Crystal, System, Theory, Remark, Result
tetragonal (P42/nmc) ZrO2 with Gd on 6.25% of the cation sites and compensating vacancies on 1.56% of the O sites, "clamped to the polar phase's (111) plane at -2% biaxial strain, in its own lowest orientation, one quasi-random Zr30Gd2O63 cell", GGA-PBEsol, the same calculation in r2SCAN+rVV10 missed its lab check, "average low-frequency dielectric constant at constant strain 37.9; clamped out-of-plane static dielectric constant, with the fourfold axis tilted about 55° from the normal 43.6; smallest principal static relative permittivity, strain-clamped 22.2; intermediate principal static dielectric constant at constant strain 39.0; maximum principal value of the clamped static dielectric tensor (constant strain) 52.5"
"Pca2₁ HfO2 with 12.5% La on cation sites, compensated by vacancies on 3.12% of O sites", "unstressed, disorder represented by a single Hf28La4O62 quasirandom cell", r²SCAN+rVV10, -, "average low-frequency dielectric constant at constant strain 23.7; static dielectric tensor component ε11 at fixed strain, with 1 along the long axis a 22.3; strain-clamped static dielectric constant εbb 23.7; static dielectric constant along the polar c axis at fixed strain 24.9"
perovskite SrTiO3 with 3 Ba for Sr in 4 formula units, "lowest arrangement found, (001) film at 0% biaxial strain, space group Pm, pseudocubic axes a ≤ b, single domain at 0 K and fixed strain", DFT-LDA, "the same calculation in r2SCAN+rVV10 missed its lab check; functionals disagree over twofold along one direction; for one orientation of the dopants; the cell is polar, so this may be a frozen ferroelectric's response; omits the quantum motion that keeps real SrTiO3 non-polar", ⟨εs⟩ 146; total (electronic + ionic) out-of-plane dielectric constant 160; zero-frequency relative permittivity along a 140; b-axis static dielectric constant 140; total (ionic + electronic) dielectric constant in the c direction 160
"P21/c ZrO2 with 6.25% of the cations replaced by Sc, charge-balanced by O vacancies at 1.56% site concentration", "epitaxial constraint: polar phase (001), biaxial strain 0%, orientation of lowest energy for this phase, 1 SQS, Zr30Sc2O63", r²SCAN+rVV10, not checked against measurements, "average low-frequency dielectric constant at constant strain 19.4; ε⊥ at constant strain (long axis ∥ film normal, twofold axis in the film plane) 16.4; average high-frequency dielectric constant ε∞ 4.86; smallest principal static relative permittivity, strain-clamped 16.2; intermediate principal static dielectric constant at constant strain 20.7; maximum principal value of the clamped static dielectric tensor (constant strain) 21.2"